Computed values

[rev-vdW-DF2] the reaction CH2CHC* → CHCHC* + H* on Mo(321) (remark: this method missed its lab check): activation barrier from the adsorbed reactant = 0.56 eV
[r2SCAN+rVV10] wurtzite Al0.83Sc0.17N with Y on 8.33% of the cation sites, stress-free, one quasi-random Al36Sc8Y4N48 cell, uniform polarization reversal through the layered hexagonal structure (remark: this method missed its lab check; real films switch at far lower fields): intrinsic coercive field from the path's steepest slope (forward) = 20.0 MV/cm, intrinsic coercive field from the path's steepest slope (backward) = 19.9 MV/cm